DFT results

formula; space group; system; functional; remark; ⁷³Ge quadrupolar coupling constant [MHz]; atomic spin population (Voronoi partitioning) [electrons]
rutile GeO2; P42/mnm; vacancy of Ge, charge -1, spin 1/2, about Cs symmetry, nucleus: Ge with 6 O at 1.73 to 2.03 Å, 2.86 Å from the atom with the most spin; PBEsol on HSE06 geometries; the state is in doubt; 44.5; -0.002